Computed values

* tetragonal Al₂AsCuSe₂ (space group I4̄m2): r2SCAN meta-GGA density 4.40 g/cm³, energy above competing phases 13 meV/atom, cohesive energy 3.87 eV/atom
* orthorhombic Fe₁₁O₁₆Ti (space group Pnnm): r²SCAN+U bulk modulus 184 GPa
* rhombohedral O₃SZn₄ (space group R3m): r2SCAN meta-GGA magnetic moment 0.00 μB/atom
* orthorhombic AlCa₃Sb₃ (space group Pnma): r²SCAN+rVV10 density 4.15 g/cm³, energy above competing phases -12 meV/atom, cohesive energy 3.70 eV/atom [measured: density 4.14 g/cm³ (orthorhombic, calculated from X-ray cell)]
* tetragonal BiNiO₄ (space group I4₁md): Boltzmann equation in r²SCAN+U share of the lattice thermal conductivity that is tunnelling between modes at 300 K by the Boltzmann equation in r2SCAN+U 3.53 %, mean width of the phonons, as a share of their frequency, at 300 K by the Boltzmann equation in r2SCAN+U 1.57 %
* monoclinic BrH₂O₂Sm (space group P2₁/m): HSE06+D3 volume 12.6 Å³/atom
* orthorhombic AsS₄Y₅ (space group Immm): r2SCAN meta-GGA formation energy -2.19 eV/atom
* trigonal Al₂C₂Hf₃Ta (space group P3m1): r2SCAN meta-GGA formation energy -0.73 eV/atom
* A15 Nb₃Sn (space group Pm3̄n), (321) face: r2SCAN meta-GGA surface energy 2.13 J/m2
* orthorhombic Hg₂MgTe₃ (space group Imm2): r2SCAN meta-GGA volume 34.8 Å³/atom
* orthorhombic Ag₂Au₃Ba₃ (space group Cmcm): r2SCAN meta-GGA product of λ and the phonons' mean square energy 17.08 meV², logarithmic mean energy of the phonons that couple in r2SCAN 6.0 meV
* orthorhombic CaO₃Zn₂ (space group Cmc2₁): r2SCAN meta-GGA density 4.54 g/cm³, energy above competing phases 44 meV/atom, cohesive energy 4.36 eV/atom